Simulation summary

compound; system; functional; remark; result
B diffusion along the (21-31) twin boundary in hcp Ru; -; r²SCAN; this method missed its lab check; "Q along [-12-1-3] (formation + migration) 1.00 eV; activation energy including any defect formation (in the plane, perpendicular to [-12-1-3]) 2.28 eV; minimum activation energy over directions, referenced to bulk diffusion -0.76 eV; lowest grain-boundary diffusion activation energy relative to bulk, including the segregation energy -3.03 eV"
Sn grain-boundary diffusion in fcc Ir along the Σ5 (210)[001] symmetric tilt boundary; -; PBEsol; the same calculation in r2SCAN missed its lab check; "Q along [001] (formation + migration) 2.98 eV; Q along [1-20] (formation + migration) 3.41 eV; minimum activation energy over directions, referenced to bulk diffusion -1.23 eV; lowest grain-boundary diffusion activation energy relative to bulk, including the segregation energy -2.34 eV"
intragranular diffusion of Al in bulk Cu; -; RPBE+D4; the same calculation in r2SCAN missed its lab check; activation enthalpy of diffusion, including any defect formation enthalpy 2.45 eV
Ti diffusion along the Σ5 (001) twist grain boundary in bcc Mo; -; RPBE; the same calculation in r2SCAN missed its lab check; "Q along [310] (formation + migration) 2.52 eV; Q along [-130] (formation + migration) 2.52 eV; minimum activation energy over directions, referenced to bulk diffusion -1.57 eV; lowest grain-boundary diffusion activation energy relative to bulk, including the segregation energy -1.45 eV"
B diffusion along the Rh(111)/O-terminated α-quartz SiO₂(0001) coincidence interface; domain-matched at 13:4 surface unit cells, 13.9° twist, SiO₂ carrying strains of -1.5% and -1.5%; PBEsol; "the same calculation in r2SCAN missed its lab check; an idealized interface; metastable, as the host can rebuild around the defect; a path might leave an antisite behind; some host atoms leave their sites in the lowest form"; "Q along [-101] (formation + migration) 2.22 eV; Q along [1-21] (formation + migration) 2.22 eV; minimum activation energy over directions, referenced to bulk diffusion -0.09 eV; lowest grain-boundary diffusion activation energy relative to bulk, including the segregation energy -3.11 eV"
Mn diffusion along the coincidence interface of Cu(001) with TiN(001); domain-matched at 13:9 surface unit cells, 33.7° twist, TiN carrying strains of 1.5% and 1.5%; r²SCAN; "this method missed its lab check; an idealized interface; may depend on the cell's width"; "Q along [110] (formation + migration) 1.50 eV; Q along [-110] (formation + migration) 1.50 eV; minimum activation energy over directions, referenced to bulk diffusion -0.39 eV; lowest grain-boundary diffusion activation energy relative to bulk, including the segregation energy -0.87 eV"
germanium diffusion along the coincidence-site-lattice interface between rhodium (111) and titanium-terminated TiN(111); domain-matched at 16:13 surface unit cells, 13.9° twist, TiN carrying strains of -0.4% and -0.4%; r²SCAN; "this method missed its lab check; an idealized interface; metastable, as the host can rebuild around the defect"; "Q along [-101] (formation + migration) 2.80 eV; Q along [1-21] (formation + migration) 2.80 eV; minimum activation energy over directions, referenced to bulk diffusion -0.28 eV; lowest grain-boundary diffusion activation energy relative to bulk, including the segregation energy -0.36 eV"
P diffusion in bulk Rh; -; PBEsol; the same calculation in r2SCAN missed its lab check; activation enthalpy of diffusion, including any defect formation enthalpy 2.52 eV
N diffusion along the coincidence interface of Mo(110) with Ti-terminated TiN(111); matched at 14:13 surface cells, rotated by 0.8°, TiN strained by 0.2% and -2.7%; RPBE; "the same calculation in r2SCAN missed its lab check; an idealized interface"; "Q along [-111] (formation + migration) 2.04 eV; Q along [1-12] (formation + migration) 2.04 eV; minimum activation energy over directions, referenced to bulk diffusion 1.36 eV; lowest grain-boundary diffusion activation energy relative to bulk, including the segregation energy -1.23 eV"
Ti diffusion along the coincidence interface of Rh(111) with Si-terminated 3C-SiC(111); matched at 4:3 surface cells, rotated by 30°, SiC strained by 0.7% and 0.7%; r²SCAN; "this method missed its lab check; an idealized interface"; "Q along [-101] (formation + migration) 3.20 eV; Q along [1-21] (formation + migration) 3.20 eV; minimum activation energy over directions, referenced to bulk diffusion -0.53 eV; lowest grain-boundary diffusion activation energy relative to bulk, including the segregation energy -0.64 eV"
diffusion of O along the Ru(0001)–TiN(111) coincidence boundary, TiN being N-terminated; domain-matched at 16:13 surface unit cells, 13.9° twist, TiN carrying strains of 0.3% and 0.3%; RPBE; "the same calculation in r2SCAN missed its lab check; an idealized interface; some host atoms leave their sites in the lowest form"; "Q along [2-1-10] (formation + migration) 2.83 eV; Q along [01-10] (formation + migration) 2.83 eV; minimum activation energy over directions, referenced to bulk diffusion 1.84 eV; lowest grain-boundary diffusion activation energy relative to bulk, including the segregation energy -0.19 eV"
Ag diffusion along the Ir(111)/O-terminated α-quartz SiO₂(0001) coincidence interface; domain-matched at 13:4 surface unit cells, 13.9° twist, SiO₂ carrying strains of -0.4% and -0.4%; r²SCAN; "this method missed its lab check; an idealized interface"; "Q along [-101] (formation + migration) 1.79 eV; Q along [1-21] (formation + migration) 1.79 eV; minimum activation energy over directions, referenced to bulk diffusion -2.25 eV; lowest grain-boundary diffusion activation energy relative to bulk, including the segregation energy -3.98 eV"
Cl diffusion along the coincidence interface of Cu(111) with two sheets of graphene; matched at 12:13 surface cells, rotated by 16.1°, graphene strained by -1.5% and -1.5%; r2SCAN+rVV10; "the same calculation in r2SCAN missed its lab check; an idealized interface"; "Q along [-101] (formation + migration) 0.64 eV; Q along [1-21] (formation + migration) 0.64 eV; minimum activation energy over directions, referenced to bulk diffusion -0.93 eV; lowest grain-boundary diffusion activation energy relative to bulk, including the segregation energy -3.29 eV"
Pb diffusion along the coincidence interface of Rh(111) with Al-terminated α-Al2O3(0001); matched at 3:1 surface cells, rotated by 30°, Al2O3 strained by -2.2% and -2.2%; PBEsol; "the same calculation in r2SCAN missed its lab check; an idealized interface; the cell's two interfaces act on each other across the thin layer"; "Q along [-101] (formation + migration) 2.50 eV; Q along [1-21] (formation + migration) 2.50 eV; minimum activation energy over directions, referenced to bulk diffusion -1.07 eV; lowest grain-boundary diffusion activation energy relative to bulk, including the segregation energy -2.27 eV"
F diffusion along the coincidence interface of Cu(111) with N-terminated WC-type TaN(0001); domain-matched at 4:3 surface unit cells, 30° twist, TaN carrying strains of -0.6% and -0.6%; PBEsol; "the same calculation in r2SCAN missed its lab check; an idealized interface"; "Q along [-101] (formation + migration) 0.91 eV; Q along [1-21] (formation + migration) 0.91 eV"
oxygen diffusion along the coincidence-site-lattice interface between aluminum (111) and titanium-terminated TiN(111); domain-matched at 13:12 surface unit cells, 16.1° twist, TiN carrying strains of -1.7% and -1.7%; RPBE; "the same calculation in r2SCAN missed its lab check; an idealized interface"; "Q along [-101] (formation + migration) 0.95 eV; Q along [1-21] (formation + migration) 0.95 eV; minimum activation energy over directions, referenced to bulk diffusion -0.06 eV; lowest grain-boundary diffusion activation energy relative to bulk, including the segregation energy -0.47 eV"
H diffusion along the coincidence interface of Rh(111) with β-Si3N4(0001); matched at 25:3 surface cells, rotated by 30°, Si3N4 strained by 2% and 2%; PBEsol; "the same calculation in r2SCAN missed its lab check; an idealized interface"; "Q along [-101] (formation + migration) 0.67 eV; Q along [1-21] (formation + migration) 0.67 eV; minimum activation energy over directions, referenced to bulk diffusion 0.18 eV; lowest grain-boundary diffusion activation energy relative to bulk, including the segregation energy -0.43 eV"
F diffusion along the coincidence interface of Rh(111) with N-terminated WC-type TaN(0001); domain-matched at 16:13 surface unit cells, 13.9° twist, TaN carrying strains of 1.5% and 1.5%; RPBE; "the same calculation in r2SCAN missed its lab check; an idealized interface"; "Q along [-101] (formation + migration) 1.70 eV; Q along [1-21] (formation + migration) 1.70 eV"
Cl diffusion along the coincidence interface of Rh(111) with two sheets of graphene; surface cell ratio 13:16, relative rotation 13.9°, residual graphene strain -1.6% / -1.6%; rev-vdW-DF2; "the same calculation in r2SCAN missed its lab check; an idealized interface"; "Q along [-101] (formation + migration) 0.64 eV; Q along [1-21] (formation + migration) 0.64 eV; minimum activation energy over directions, referenced to bulk diffusion -2.31 eV; lowest grain-boundary diffusion activation energy relative to bulk, including the segregation energy -5.15 eV"
H diffusion along the (11-21)[1-100] symmetric tilt grain boundary in hcp Ti; -; r²SCAN; this method missed its lab check; "Q along [1-100] (formation + migration) 0.31 eV; Q along [11-2-6] (formation + migration) 0.32 eV; minimum activation energy over directions, referenced to bulk diffusion -0.24 eV; lowest grain-boundary diffusion activation energy relative to bulk, including the segregation energy -0.20 eV"